Simulation summary

SiF<sub>3</sub>-SiH<sub>3</sub> + OH⁻ + N(CH<sub>3</sub>)<sub>4</sub>⁺ (aqueous Si–Si cleavage, Si cluster model) (3 extra explicit H2O, [preassociated etchant] = 1 M, associative mechanism) was studied in ωB97M-V/SMD//B3LYP-D4 (remark: this method missed its lab check), where its Gibbs energy barrier at 25 °C (largest rise from the reactants or any minimum reached first) equals 75.7 kJ/mol and its log10 of the Eyring rate per bond in s⁻¹ (25 °C, 1 mol/L of preassociated etchant) equals -0.5.
the aqueous oxidation of the Si-Ge bond of Si(GeH3)3-GeH3 (a cluster model of SiGe) by H2O2 with F⁻ (3 further explicit waters, etchant at 1 mol/L, its parts already together, multistep oxidation) was studied in LC-ωPBE-D3(BJ)/SMD//B3LYP-D4 (remark: this method missed its lab check; ωB97M-V's barriers for Ge and SiGe are far above those from measured etch rates), where its Gibbs energy barrier at 25 °C (largest rise from the reactants or any minimum reached first) equals 147.9 kJ/mol and its log10 of the Eyring rate per bond in s⁻¹ (25 °C, 1 mol/L of preassociated etchant) equals -13.1.
Within ωB97M-V/C-PCM//B3LYP-D4, the reaction of the OH⁻ anion with Sc(OH)F(H<sub>2</sub>O)–OSc(OH)<sub>2</sub>(H<sub>2</sub>O) (model compound for Sc<sub>2</sub>O<sub>3</sub>) that cleaves the Sc–O linkage in water (reactants plus 3 explicit H2O, etchant conc. 1 M, hydrolysis route) (remark: this method missed its lab check; the metal has fewer neighbors than in many solids, so may react far more easily than its film; the metal may hold too few waters; ωB97M-V's barriers on metals are below measured ones; forms with a further bridge, which can be much lower, were left out) is found to have a Gibbs energy barrier at 25 °C (largest rise from the reactants or any minimum reached first) of 33.9 kJ/mol and a log10 of the Eyring rate per bond in s⁻¹ (25 °C, 1 mol/L of etchant) of 6.8.
the aqueous cleavage of the Al-N bond of Al(NH2)2(NH3)-NHAl(NH2)2(NH3) (a cluster model of AlN) by HF2⁻ (3 further explicit waters, etchant at 1 mol/L, a path on which the metal first binds the new group) was studied in PBE0-D3(BJ)/SMD//B3LYP-D4 (remark: this method missed its lab check; the metal has fewer neighbors than in many solids, so may react far more easily than its film; the metal may hold too few waters; ωB97M-V's barriers on metals are below measured ones; forms with a further bridge, which can be much lower, were left out), where its Gibbs energy barrier at 25 °C (largest rise from the reactants or any minimum reached first) equals 46.9 kJ/mol and its log10 of the Eyring rate per bond in s⁻¹ (25 °C, 1 mol/L of etchant) equals 4.6.
the aqueous reaction of the OH⁻ ion with Ti(OH)<sub>3</sub>-NHTi(OH)<sub>3</sub> (a model cluster for the oxidised surface of titanium nitride) that breaks the Ti–N bond (reactants plus 3 explicit H2O, etchant conc. 1 M, hydrolysis route) was studied in LC-ωPBE-D3(BJ)/SMD//B3LYP-D4 (remark: this method missed its lab check; the metal has fewer neighbors than in many solids, so may react far more easily than its film; the metal may hold too few waters; ωB97M-V's barriers on metals are below measured ones; forms with a further bridge, which can be much lower, were left out), where its Gibbs energy barrier at 25 °C (largest rise from the reactants or any minimum reached first) equals 21.1 kJ/mol and its log10 of the Eyring rate per bond in s⁻¹ (25 °C, 1 mol/L of etchant) equals 9.1.
HF attack on a Si(OH)<sub>3</sub>-OSi(OH)<sub>3</sub> cluster representing SiO<sub>2</sub> with Si–O bond rupture in aqueous medium (1 further explicit water, [etchant] = 1 M, associative path, not the lowest found) was studied in LC-ωPBE-D3(BJ)/SMD//B3LYP-D4 (remark: this method missed its lab check), where its Gibbs energy barrier at 25 °C (largest rise from the reactants or any minimum reached first) equals 77.2 kJ/mol.
Within LC-ωPBE-D3(BJ)/SMD//B3LYP-D4, the cleavage of the Si-C bond of SiF<sub>3</sub>-CH<sub>2</sub>F by water in aqueous solution, with SiF<sub>3</sub>-CH<sub>2</sub>F as a cluster model of a low-k film as made or after a plasma (associative mechanism in pure water, 3 extra explicit H2O, alternative to the lowest-energy path found) (remark: this method missed its lab check; rough, as a constrained structure stands in for a saddle) is found to have a Gibbs energy barrier at 25 °C (largest rise from the reactants or any minimum reached first) of 131.8 kJ/mol.
Si–O bond cleavage in the silicon oxynitride cluster model Si(OH)<sub>3</sub>-OSi(NH<sub>2</sub>)<sub>3</sub> by OH⁻ in aqueous solution (3 additional explicit water molecules, 1 M etchant, associative mechanism) was studied in r²SCAN-D4/SMD//B3LYP-D4 (remark: this method missed its lab check), where its Gibbs energy barrier at 25 °C (largest rise from the reactants or any minimum reached first) equals 61.9 kJ/mol and its log10 of the Eyring rate per bond in s⁻¹ (25 °C, 1 mol/L of etchant) equals 2.0.
the SiH<sub>2</sub>(SiH<sub>2</sub>)<sub>4</sub> + OH⁻ reaction in water (Si-Si cleavage at SiH<sub>2</sub>-SiH<sub>2</sub>, ring cluster model of a-Si) (3 additional explicit water molecules, 1 M etchant, associative mechanism) was studied in ωB97M-V/C-PCM//B3LYP-D4 (remark: this method missed its lab check), where its Gibbs energy barrier at 25 °C (largest rise from the reactants or any minimum reached first) equals 49.7 kJ/mol and its log10 of the Eyring rate per bond in s⁻¹ (25 °C, 1 mol/L of etchant) equals 4.1.
the aqueous oxidation of the Si-H bond of Si(OSiH3)(SiH3)2-H (a cluster model of silicon's native oxide) by H2O2 with F⁻ (3 additional explicit water molecules, 1 M preassociated etchant, stepwise oxidation) was studied in PBE0-D3(BJ)/SMD//B3LYP-D4 (remark: this method missed its lab check), where its Gibbs energy barrier at 25 °C (largest rise from the reactants or any minimum reached first) equals 83.1 kJ/mol and its log10 of the Eyring rate per bond in s⁻¹ (25 °C, 1 mol/L of preassociated etchant) equals -1.8.
Within r²SCAN-D4/SMD//B3LYP-D4, HCl attack on a Zn(OH)(H<sub>2</sub>O)<sub>2</sub>-SH cluster representing ZnS with Zn–S bond rupture in aqueous medium (microsolvated by 3 additional waters, etchant at 1 mol L⁻¹ with its components already associated, alternative to the lowest-energy path found, new group first adds to the metal) (remark: this method missed its lab check; the metal has fewer neighbors than in many solids, so may react far more easily than its film; the metal may hold too few waters; ωB97M-V's barriers on metals are below measured ones) is found to have a Gibbs energy barrier at 25 °C (largest rise from the reactants or any minimum reached first) of 67.0 kJ/mol.
the reaction of the OH⁻ anion with WO<sub>2</sub>(OH)–OWO<sub>2</sub>OH (model compound for WO<sub>3</sub>) that cleaves the W–O linkage in water (reactants plus 3 explicit H2O, etchant conc. 1 M, hydrolysis route) was studied in DLPNO-CCSD(T)/CBS//B3LYP-D4 plus ωB97M-V/SMD solvation (remark: this method missed its lab check; the vibrations don't confirm a saddle; the metal has fewer neighbors than in many solids, so may react far more easily than its film; the metal may hold too few waters; ωB97M-V's barriers on metals are below measured ones; forms with a further bridge, which can be much lower, were left out), where its Gibbs energy barrier at 25 °C (largest rise from the reactants or any minimum reached first) equals 46.9 kJ/mol and its log10 of the Eyring rate per bond in s⁻¹ (25 °C, 1 mol/L of etchant) equals 4.6.
Within PBE0-D3(BJ)/SMD//B3LYP-D4, the H<sub>3</sub>PO<sub>4</sub>-assisted attack of water on SiF<sub>3</sub>-OAl(OH)<sub>2</sub>(H<sub>2</sub>O) (a cluster representing aluminum silicate) that breaks the Si–O bond in aqueous solution (3 additional explicit water molecules, 1 M etchant, associative pathway, not the lowest path found) (remark: this method missed its lab check; the metal has fewer neighbors than in many solids, so may react far more easily than its film; the metal may hold too few waters; forms with a further bridge, which can be much lower, were left out) is found to have a Gibbs energy barrier at 25 °C (largest rise from the reactants or any minimum reached first) of 57.3 kJ/mol.
the aqueous cleavage of the Sc-O bond of Sc(OH)2(H2O)-OSc(OH)2(H2O) (a cluster model of Sc2O3) by H2O2 (keeping its O-O bond) (3 further explicit waters, etchant at 1 mol/L, an alternative to the lowest path found, a path on which the metal first binds the new group) was studied in ωB97M-V/C-PCM//B3LYP-D4 (remark: this method missed its lab check; the metal has fewer neighbors than in many solids, so may react far more easily than its film; the metal may hold too few waters; ωB97M-V's barriers on metals are below measured ones; forms with a further bridge, which can be much lower, were left out), where its Gibbs energy barrier at 25 °C (largest rise from the reactants or any minimum reached first) equals 57.2 kJ/mol.
splitting of Si(OSiH<sub>3</sub>)<sub>2</sub>(CH<sub>3</sub>)–OSiH<sub>3</sub> (a cluster mimicking low-k organosilica) at the Si–O bond by HF and H<sub>3</sub>O⁺ acting together in water (3 additional explicit waters, 1 M preassociated etchant, second alternative path, associative mechanism) was studied in ωB97M-V/SMD//B3LYP-D4 (remark: this method missed its lab check), where its Gibbs energy barrier at 25 °C (largest rise from the reactants or any minimum reached first) equals 85.9 kJ/mol.
acid attack by aqueous H<sub>3</sub>O⁺ on the silicon nitride model cluster Si(NHSiH<sub>3</sub>)(NH<sub>2</sub>)<sub>2</sub>-NH<sub>2</sub> with hydrolysis of its Si–N bond (3 additional explicit water molecules, 1 M etchant, associative mechanism) was studied in ωB97M-V/SMD//B3LYP-D4 (remark: this method missed its lab check; ωB97M-V's Si-N barriers are far below those from measured etch rates), where its Gibbs energy barrier at 25 °C (largest rise from the reactants or any minimum reached first, even off the path) equals 26.1 kJ/mol.
Within ωB97M-V/C-PCM//B3LYP-D4, the aqueous cleavage of the Si-N bond of SiF3-NHSiH3 (a cluster model of silicon nitride) by H3PO4 (6 further explicit waters, etchant at 1 mol/L, an alternative to the lowest path found, associative path) (remark: this method missed its lab check; rough, as a constrained structure stands in for a saddle; ωB97M-V's Si-N barriers are far below those from measured etch rates) is found to have a Gibbs energy barrier at 25 °C (largest rise from the reactants or any minimum reached first) of 52.5 kJ/mol.
B–N bond breaking in the BN model cluster B(NH<sub>2</sub>)<sub>2</sub>–NHB(NH<sub>2</sub>)<sub>2</sub> by HF in water (3 additional explicit water molecules, 1 M etchant, associative mechanism) was studied in LC-ωPBE-D3(BJ)/SMD//B3LYP-D4 (remark: this method missed its lab check; probably overstates the barrier, as another protonated group would leave first), where its Gibbs energy barrier at 25 °C (largest rise from the reactants or any minimum reached first) equals 44.7 kJ/mol and its log10 of the Eyring rate per bond in s⁻¹ (25 °C, 1 mol/L of etchant) equals 5.0.
the aqueous cleavage of the Si-C bond of Si(OH)2F-CH2SiH3 (a cluster model of SiC or SiCO) by HF with H3O⁺ (3 extra explicit H2O, [preassociated etchant] = 1 M, associative alternative to the lowest-energy path found) was studied in r²SCAN-D4/SMD//B3LYP-D4 (remark: this method missed its lab check), where its Gibbs energy barrier at 25 °C (largest rise from the reactants or any minimum reached first) equals 139.5 kJ/mol.
Si-C bond oxidation of Si(OH)F<sub>2</sub>-CH<sub>2</sub>SiH<sub>3</sub> (cluster model for SiC or SiCO) by aqueous H<sub>2</sub>SO<sub>5</sub> (+3 explicit H2O, [etchant] = 1 mol/L, preassociated, alternative to the lowest path, stepwise oxidation) was studied in r²SCAN-D4/SMD//B3LYP-D4 (remark: this method missed its lab check), where its Gibbs energy barrier at 25 °C (largest rise from the reactants or any minimum reached first) equals 81.7 kJ/mol.
Within PBE0-D3(BJ)/SMD//B3LYP-D4, the aqueous wet-etch step in which HF breaks the Si-Cl bond of Si(SiH<sub>3</sub>)<sub>3</sub>-Cl (a cluster model for silicon previously etched with a halogen) (etchant at 1 mol/L, no additional explicit waters, direct adduct-free path) (remark: this method missed its lab check) is found to have a Gibbs energy barrier at 25 °C (largest rise from the reactants or any minimum reached first) of 156.4 kJ/mol and a log10 of the Eyring rate per bond in s⁻¹ (25 °C, 1 mol/L of etchant) of -14.6.
Within LC-ωPBE-D3(BJ)/SMD//B3LYP-D4, the aqueous reaction Si(NH<sub>2</sub>)<sub>2</sub>(OH)-NHSiH<sub>3</sub> + HF<sub>2</sub>⁻ (Si–N scission, SiN_x cluster model) (4 additional explicit water molecules, 1 M etchant, associative pathway, not the lowest path found) (remark: this method missed its lab check; ωB97M-V's Si-N barriers are far below those from measured etch rates) is found to have a Gibbs energy barrier at 25 °C (largest rise from the reactants or any minimum reached first) of 82.7 kJ/mol.
Within PBE0-D3(BJ)/SMD//B3LYP-D4, the aqueous cleavage of the Ga-O bond of Ga(OH)2(H2O)-OSn(OH)3 (a cluster model of an oxide of In, Ga, Zn or Sn, such as IGZO or ITO) by acid hydrolysis with H3O⁺ (reactants plus 3 explicit H2O, etchant conc. 1 M, hydrolysis route) (remark: this method missed its lab check; a structure keeps a stray imaginary mode; the metal has fewer neighbors than in many solids, so may react far more easily than its film; the metal may hold too few waters; ωB97M-V's barriers on metals are below measured ones; forms with a further bridge, which can be much lower, were left out) is found to have a Gibbs energy barrier at 25 °C (largest rise from the reactants or any minimum reached first) of 49.6 kJ/mol and a log10 of the Eyring rate per bond in s⁻¹ (25 °C, 1 mol/L of etchant) of 4.1.
the aqueous cleavage of the Ge-Si bond of Ge(OH)2-Si on an edge of a ten-atom cage cut from silicon and capped with H, as on a (100) face, with Si elsewhere (a cluster model of SiGe) by OH⁻ (3 additional explicit water molecules, 1 M etchant, associative mechanism) was studied in PBE0-D3(BJ)/SMD//B3LYP-D4 (remark: this method missed its lab check; ωB97M-V's barriers for Ge and SiGe are far above those from measured etch rates), where its Gibbs energy barrier at 25 °C (largest rise from the reactants or any minimum reached first) equals 69.7 kJ/mol and its log10 of the Eyring rate per bond in s⁻¹ (25 °C, 1 mol/L of etchant) equals 0.6.